Crystal & System & Functional & Remark & Core-level Co 2p3/2 binding-energy shift (relative to the substrate's own line) [eV] \\
\hline
clean Co(0001) & surface Co atom (bonded to 9 Co, and to Cl of the adsorbate; level with the adsorbate-free surface's top heavy atom; one of 8 alike) beside reacted InCl3 (split into In (on Co) and 3 × Cl (on Co)), surface coverage 1.19 nm⁻² & PBEsol ΔSCF on r2SCAN+rVV10 geometries & its lab check passed, but had no case like this; other products may be lower; about the mean of a spin-split line & -0.22 \\